formula  symmetry  case  functional  remark  defect–dislocation binding energy for q = -1, positive for attraction [eV]
AsGa  F-43m  Ni_Ga at the perfect screw dislocation, Burgers vector 1/2⟨110⟩, line along ⟨110⟩, core structure: glide set, reconstructed with a double period, one defect per 16.0 Å of line  dielectric-dependent r²SCAN hybrid on r²SCAN geometries  the same calculation in r2SCAN missed its lab check in Si  0.48